{"formula": "Fe4Co", "sg": "C2/m", "xc": "r2SCAN", "plasma frequency [eV]": 6.10, "r.m.s. Fermi speed [×10⁵ m/s]": 6.22, "resistivity–mean free path product (ρλ) [×10⁻¹⁶ Ω m²]": 10.5, "lowest plasma frequency ωp [eV]": 5.91, "max. plasma freq. [eV]": 6.32, "resistivity–mean free path product along the best axis [×10⁻¹⁶ Ω m²]": 9.46}
{"formula": "Sc2MgRh4Al", "sg": "P4/mmm", "xc": "r2SCAN", "plasma frequency [eV]": 4.60, "r.m.s. Fermi speed [×10⁵ m/s]": 6.25, "resistivity–mean free path product (ρλ) [×10⁻¹⁶ Ω m²]": 15.3, "lowest plasma frequency ωp [eV]": 4.58, "max. plasma freq. [eV]": 4.63, "resistivity–mean free path product along the best axis [×10⁻¹⁶ Ω m²]": 15.2}
{"formula": "TiNiPdPt", "sg": "I-4m2", "xc": "r2SCAN", "plasma frequency [eV]": 3.83, "r.m.s. Fermi speed [×10⁵ m/s]": 3.73, "resistivity–mean free path product (ρλ) [×10⁻¹⁶ Ω m²]": 14.7, "lowest plasma frequency ωp [eV]": 3.56, "max. plasma freq. [eV]": 4.31, "resistivity–mean free path product along the best axis [×10⁻¹⁶ Ω m²]": 13.5}
{"formula": "YPd5Ga2", "sg": "Immm", "xc": "r2SCAN", "plasma frequency [eV]": 4.47, "r.m.s. Fermi speed [×10⁵ m/s]": 5.49, "resistivity–mean free path product (ρλ) [×10⁻¹⁶ Ω m²]": 14.7, "lowest plasma frequency ωp [eV]": 3.58, "max. plasma freq. [eV]": 5.75, "resistivity–mean free path product along the best axis [×10⁻¹⁶ Ω m²]": 9.24}
{"formula": "NbPtGa", "sg": "P63/mmc", "xc": "r2SCAN", "plasma frequency [eV]": 5.30, "r.m.s. Fermi speed [×10⁵ m/s]": 5.48, "resistivity–mean free path product (ρλ) [×10⁻¹⁶ Ω m²]": 9.93, "lowest plasma frequency ωp [eV]": 3.90, "max. plasma freq. [eV]": 7.34, "resistivity–mean free path product along the best axis [×10⁻¹⁶ Ω m²]": 5.58}
{"formula": "Zr2Mo4In3C3", "sg": "C2/c", "xc": "r2SCAN", "plasma frequency [eV]": 2.35, "r.m.s. Fermi speed [×10⁵ m/s]": 2.59, "resistivity–mean free path product (ρλ) [×10⁻¹⁶ Ω m²]": 24.4, "lowest plasma frequency ωp [eV]": 1.68, "max. plasma freq. [eV]": 2.65, "resistivity–mean free path product along the best axis [×10⁻¹⁶ Ω m²]": 19.5}
{"formula": "Pd2AuBi", "sg": "P4/mmm", "xc": "r2SCAN", "plasma frequency [eV]": 5.20, "r.m.s. Fermi speed [×10⁵ m/s]": 7.73, "resistivity–mean free path product (ρλ) [×10⁻¹⁶ Ω m²]": 14.4, "lowest plasma frequency ωp [eV]": 5.03, "max. plasma freq. [eV]": 5.52, "resistivity–mean free path product along the best axis [×10⁻¹⁶ Ω m²]": 12.3}
{"formula": "Mg4PdAg", "sg": "P4/mmm", "xc": "r2SCAN", "plasma frequency [eV]": 6.77, "r.m.s. Fermi speed [×10⁵ m/s]": 10.8, "resistivity–mean free path product (ρλ) [×10⁻¹⁶ Ω m²]": 12.0, "lowest plasma frequency ωp [eV]": 5.58, "max. plasma freq. [eV]": 7.29, "resistivity–mean free path product along the best axis [×10⁻¹⁶ Ω m²]": 10.4}
{"formula": "Sr2GeSbAs", "sg": "P21/m", "xc": "r²SCAN+rVV10", "plasma frequency [eV]": 0.99, "r.m.s. Fermi speed [×10⁵ m/s]": 3.01, "resistivity–mean free path product (ρλ) [×10⁻¹⁶ Ω m²]": 165, "lowest plasma frequency ωp [eV]": 0.43, "max. plasma freq. [eV]": 1.48, "resistivity–mean free path product along the best axis [×10⁻¹⁶ Ω m²]": 80.6}
{"formula": "Y4ZnS2", "sg": "Cmcm", "xc": "r2SCAN", "plasma frequency [eV]": 2.45, "r.m.s. Fermi speed [×10⁵ m/s]": 2.65, "resistivity–mean free path product (ρλ) [×10⁻¹⁶ Ω m²]": 24.1, "lowest plasma frequency ωp [eV]": 1.85, "max. plasma freq. [eV]": 3.11, "resistivity–mean free path product along the best axis [×10⁻¹⁶ Ω m²]": 16.7}
{"formula": "Ca4Pd3Bi8", "sg": "P-4m2", "xc": "r²SCAN+rVV10", "plasma frequency [eV]": 4.28, "r.m.s. Fermi speed [×10⁵ m/s]": 6.14, "resistivity–mean free path product (ρλ) [×10⁻¹⁶ Ω m²]": 19.1, "lowest plasma frequency ωp [eV]": 1.77, "max. plasma freq. [eV]": 5.09, "resistivity–mean free path product along the best axis [×10⁻¹⁶ Ω m²]": 14.0}
{"formula": "SrNiPdAs2", "sg": "I-4m2", "xc": "r2SCAN", "plasma frequency [eV]": 4.64, "r.m.s. Fermi speed [×10⁵ m/s]": 5.87, "resistivity–mean free path product (ρλ) [×10⁻¹⁶ Ω m²]": 13.7, "lowest plasma frequency ωp [eV]": 4.18, "max. plasma freq. [eV]": 5.45, "resistivity–mean free path product along the best axis [×10⁻¹⁶ Ω m²]": 10.6}
{"formula": "CrSbSe2", "sg": "R-3m", "xc": "r2SCAN", "plasma frequency [eV]": 4.43, "r.m.s. Fermi speed [×10⁵ m/s]": 10.3, "resistivity–mean free path product (ρλ) [×10⁻¹⁶ Ω m²]": 25.9, "lowest plasma frequency ωp [eV]": 1.40, "max. plasma freq. [eV]": 5.34, "resistivity–mean free path product along the best axis [×10⁻¹⁶ Ω m²]": 17.9}
{"formula": "HfTaMnFe", "sg": "P4mm", "xc": "r2SCAN", "plasma frequency [eV]": 3.43, "r.m.s. Fermi speed [×10⁵ m/s]": 5.35, "resistivity–mean free path product (ρλ) [×10⁻¹⁶ Ω m²]": 23.0, "lowest plasma frequency ωp [eV]": 2.86, "max. plasma freq. [eV]": 3.69, "resistivity–mean free path product along the best axis [×10⁻¹⁶ Ω m²]": 19.8}
{"formula": "Rh3Ga4", "sg": "R-3m", "xc": "r2SCAN", "plasma frequency [eV]": 5.27, "r.m.s. Fermi speed [×10⁵ m/s]": 5.90, "resistivity–mean free path product (ρλ) [×10⁻¹⁶ Ω m²]": 11.3, "lowest plasma frequency ωp [eV]": 4.11, "max. plasma freq. [eV]": 5.76, "resistivity–mean free path product along the best axis [×10⁻¹⁶ Ω m²]": 9.06}
{"formula": "CaZn2In2", "sg": "I4/mmm", "xc": "r2SCAN", "plasma frequency [eV]": 6.31, "r.m.s. Fermi speed [×10⁵ m/s]": 9.83, "resistivity–mean free path product (ρλ) [×10⁻¹⁶ Ω m²]": 12.4, "lowest plasma frequency ωp [eV]": 5.86, "max. plasma freq. [eV]": 6.52, "resistivity–mean free path product along the best axis [×10⁻¹⁶ Ω m²]": 12.0}
{"formula": "Ca3Cu2In4", "sg": "C2/m", "xc": "r2SCAN", "plasma frequency [eV]": 3.75, "r.m.s. Fermi speed [×10⁵ m/s]": 5.77, "resistivity–mean free path product (ρλ) [×10⁻¹⁶ Ω m²]": 21.7, "lowest plasma frequency ωp [eV]": 2.93, "max. plasma freq. [eV]": 4.24, "resistivity–mean free path product along the best axis [×10⁻¹⁶ Ω m²]": 16.6}
{"formula": "La2InGe2", "sg": "Pbam", "xc": "r2SCAN", "plasma frequency [eV]": 2.34, "r.m.s. Fermi speed [×10⁵ m/s]": 3.82, "resistivity–mean free path product (ρλ) [×10⁻¹⁶ Ω m²]": 36.4, "lowest plasma frequency ωp [eV]": 1.44, "max. plasma freq. [eV]": 3.30, "resistivity–mean free path product along the best axis [×10⁻¹⁶ Ω m²]": 18.4}
{"formula": "MgPd8Al2", "sg": "Immm", "xc": "r2SCAN", "plasma frequency [eV]": 4.03, "r.m.s. Fermi speed [×10⁵ m/s]": 5.64, "resistivity–mean free path product (ρλ) [×10⁻¹⁶ Ω m²]": 18.9, "lowest plasma frequency ωp [eV]": 3.53, "max. plasma freq. [eV]": 4.39, "resistivity–mean free path product along the best axis [×10⁻¹⁶ Ω m²]": 16.1}
{"formula": "LaCuAl", "sg": "C2/m", "xc": "r2SCAN", "plasma frequency [eV]": 3.59, "r.m.s. Fermi speed [×10⁵ m/s]": 4.02, "resistivity–mean free path product (ρλ) [×10⁻¹⁶ Ω m²]": 16.5, "lowest plasma frequency ωp [eV]": 3.31, "max. plasma freq. [eV]": 3.90, "resistivity–mean free path product along the best axis [×10⁻¹⁶ Ω m²]": 14.2}
{"formula": "Ti2Fe3Ir", "sg": "P63/mmc", "xc": "r2SCAN", "plasma frequency [eV]": 2.44, "r.m.s. Fermi speed [×10⁵ m/s]": 1.84, "resistivity–mean free path product (ρλ) [×10⁻¹⁶ Ω m²]": 17.9, "lowest plasma frequency ωp [eV]": 2.14, "max. plasma freq. [eV]": 2.95, "resistivity–mean free path product along the best axis [×10⁻¹⁶ Ω m²]": 12.8}
{"formula": "Sc2CoPt", "sg": "Fm-3m", "xc": "r2SCAN", "plasma frequency [eV]": 4.30, "r.m.s. Fermi speed [×10⁵ m/s]": 6.11, "resistivity–mean free path product (ρλ) [×10⁻¹⁶ Ω m²]": 17.0, "spin polarization of the current [%]": 92}
{"formula": "Sr2Mg6IrPt", "sg": "Fm-3m", "xc": "r2SCAN", "plasma frequency [eV]": 3.75, "r.m.s. Fermi speed [×10⁵ m/s]": 6.24, "resistivity–mean free path product (ρλ) [×10⁻¹⁶ Ω m²]": 25.0}
{"formula": "Ba3Pd4Sb4", "sg": "C2/m", "xc": "r²SCAN+rVV10", "plasma frequency [eV]": 2.95, "r.m.s. Fermi speed [×10⁵ m/s]": 4.49, "resistivity–mean free path product (ρλ) [×10⁻¹⁶ Ω m²]": 26.4, "lowest plasma frequency ωp [eV]": 2.01, "max. plasma freq. [eV]": 3.61, "resistivity–mean free path product along the best axis [×10⁻¹⁶ Ω m²]": 19.1}
{"formula": "NbAuZn2", "sg": "P4/mmm", "xc": "r2SCAN", "plasma frequency [eV]": 5.61, "r.m.s. Fermi speed [×10⁵ m/s]": 7.53, "resistivity–mean free path product (ρλ) [×10⁻¹⁶ Ω m²]": 12.5, "lowest plasma frequency ωp [eV]": 4.80, "max. plasma freq. [eV]": 5.97, "resistivity–mean free path product along the best axis [×10⁻¹⁶ Ω m²]": 10.9}
{"formula": "TaNbS", "sg": "P4/nmm", "xc": "r2SCAN", "plasma frequency [eV]": 3.30, "r.m.s. Fermi speed [×10⁵ m/s]": 3.38, "resistivity–mean free path product (ρλ) [×10⁻¹⁶ Ω m²]": 18.5, "lowest plasma frequency ωp [eV]": 2.19, "max. plasma freq. [eV]": 3.73, "resistivity–mean free path product along the best axis [×10⁻¹⁶ Ω m²]": 14.6}
{"formula": "HfNiIrGa", "sg": "F-43m", "xc": "r2SCAN", "plasma frequency [eV]": 1.17, "r.m.s. Fermi speed [×10⁵ m/s]": 2.41, "resistivity–mean free path product (ρλ) [×10⁻¹⁶ Ω m²]": 100}
{"formula": "Sr5Cu3", "sg": "I4/mcm", "xc": "r2SCAN", "plasma frequency [eV]": 2.07, "r.m.s. Fermi speed [×10⁵ m/s]": 3.18, "resistivity–mean free path product (ρλ) [×10⁻¹⁶ Ω m²]": 38.8, "lowest plasma frequency ωp [eV]": 2.02, "max. plasma freq. [eV]": 2.10, "resistivity–mean free path product along the best axis [×10⁻¹⁶ Ω m²]": 37.8}
{"formula": "PaPt6In", "sg": "P4/mmm", "xc": "r2SCAN", "plasma frequency [eV]": 1.22, "r.m.s. Fermi speed [×10⁵ m/s]": 4.30, "resistivity–mean free path product (ρλ) [×10⁻¹⁶ Ω m²]": 149, "lowest plasma frequency ωp [eV]": 1.05, "max. plasma freq. [eV]": 1.30, "resistivity–mean free path product along the best axis [×10⁻¹⁶ Ω m²]": 130}
{"formula": "LaPdSn4", "sg": "Cmcm", "xc": "r2SCAN", "plasma frequency [eV]": 4.42, "r.m.s. Fermi speed [×10⁵ m/s]": 6.46, "resistivity–mean free path product (ρλ) [×10⁻¹⁶ Ω m²]": 17.3, "lowest plasma frequency ωp [eV]": 2.68, "max. plasma freq. [eV]": 5.17, "resistivity–mean free path product along the best axis [×10⁻¹⁶ Ω m²]": 13.3}
{"formula": "YSc3Ir2", "sg": "Pmc21", "xc": "r2SCAN", "plasma frequency [eV]": 1.90, "r.m.s. Fermi speed [×10⁵ m/s]": 1.73, "resistivity–mean free path product (ρλ) [×10⁻¹⁶ Ω m²]": 26.1, "lowest plasma frequency ωp [eV]": 1.84, "max. plasma freq. [eV]": 2.02, "resistivity–mean free path product along the best axis [×10⁻¹⁶ Ω m²]": 23.7}
{"formula": "Dy3InN", "sg": "Pm-3m", "xc": "r2SCAN", "plasma frequency [eV]": 3.29, "r.m.s. Fermi speed [×10⁵ m/s]": 5.04, "resistivity–mean free path product (ρλ) [×10⁻¹⁶ Ω m²]": 22.9}